HSE06 run on defect chalcopyrite zinc gallium selenide (space group I-4), Se-on-Ga antisite, crystallographic site 2b, atomic coordinates (0, 0, 0.5) finished: transition level ε(+/0) measured from the VBM = 0.91 eV, transition level ε(+/0) measured down from the CBM = 1.61 eV, transition level ε(0/−) measured from the VBM = 1.36 eV, transition level ε(0/−) measured down from the CBM = 1.15 eV
r2SCAN with HSE06 band edges run on aluminium vanadate (space group C2/m), vanadium-site Ni (remark: further charges may be stable) finished: spectral width of the emission at room temperature (h⁺ capture, initial q = -2) = 0.54 eV
r2SCAN run on Gd8Sn3O8 (space group C2/m), (100) surface, half a plane of Sn termination above O finished: azimuthally averaged tensile surface stress = 0.1 N/m
r2SCAN run on trigonal lanthanum scandium borate finished: convex hull distance ΔE_hull = 0.0 meV per atom, cohesive energy Ec = 7.04 eV per atom, density = 3.80 g/cm³ [lab value: LaSc3(BO3)4 (phase not stated): density = 3.8 g/cm³ (single crystal)]